Computed values

When the recoil ejection of C from the surface of free-standing SLG (one run with a 22.07 eV kick on the outermost C, bonded to the surface by 3 C-C bonds, 25° from the outward normal at a random open azimuth, 3.91 nm² surface cell at 0 K) is calculated with r2SCAN molecular dynamics, the normal translational energy E$_{n}$ of C at time 3.43 fs is 16.02 eV, the normal translational energy E$_{n}$ of C at time 6.77 fs is 12.09 eV, the normal translational energy E$_{n}$ of C at time 10.79 fs is 8.14 eV, the normal translational energy E$_{n}$ of C at time 14.86 fs is 5.72 eV, the normal translational energy E$_{n}$ of C at time 20.75 fs is 3.78 eV and the normal translational energy E$_{n}$ of C at time 27.84 fs is 2.68 eV.